Computed values

HISS run on InGaZnO4 (P2/m), interstitial Ga, with its cations ordered, net spin 1 μB at charge +2 and 0 μB at charge +1, in a metastable form at charge +2 (remark: one charge is never the lowest (negative U); the same atoms are lower as another defect; such barriers missed their lab check, and real ones can be far lower) finished: classical capture barrier from the configuration-coordinate curves (electron capture at charge +2) = 0.00 eV, Marcus capture barrier (electron capture at charge +2) = 0.00 eV, classical capture barrier from the configuration-coordinate curves (hole capture at charge +1) = 1.07 eV, Marcus capture barrier (hole capture at charge +1) = 1.24 eV
DD-r²SCAN run on beta-Si₃N₄, complex of H at an interstitial site and O at an interstitial site, M_tot = 1 μ_B at q = 0, M_tot = 0 μ_B at q = -1, metastable state at q = -1 (remark: one charge is never the lowest (negative U); from an extrapolated curve; such barriers missed their lab check, and real ones can be far lower) finished: classical capture barrier from the configuration-coordinate curves (hole capture at charge -1) = 0.19 eV
r2SCAN run on wurtzite GaN (No. 186), Co at an interstitial site, total spin moment of 3 μB in the +2 charge state and 2 μB in the +1 charge state (remark: such barriers missed their lab check, and real ones can be far lower) finished: classical capture barrier from the configuration-coordinate curves (electron capture at charge +2) = 0.96 eV, Marcus capture barrier (electron capture at charge +2) = 0.86 eV, classical capture barrier from the configuration-coordinate curves (hole capture at charge +1) = 0.00 eV, Marcus capture barrier (hole capture at charge +1) = 0.00 eV
HSE06 run on β-Ga2O3 (C2/m), Mn on Ga's site, on the Ga site with 6 O neighbours at a mean 2.00 Å, net spin 4 μB at charge 0 and 5 μB at charge -1 (remark: the host also self-traps holes; from an extrapolated curve; such barriers missed their lab check, and real ones can be far lower) finished: classical capture barrier from the configuration-coordinate curves (hole capture at charge -1) = 0.76 eV